Task: estimate the r2SCAN ΔSCF result for C_{O}–Cu_{i} in m-hafnium(IV) oxide (charge -1, on the O site with 4 Hf at 2.14 to 2.25 Å, atom: C with 1 Cu at 1.92 Å and 4 Hf at 2.13 to 2.22 Å, part of the defect) (remark: such values missed their lab check).
Answer: C 1s binding energy minus that of interstitial carbon in charge state +4 -11.49 eV, initial-state contribution to the C 1s core-level shift relative to interstitial C in charge state +4 -10.01 eV and final-state contribution to the C 1s core-level shift relative to interstitial C in charge state +4 -1.48 eV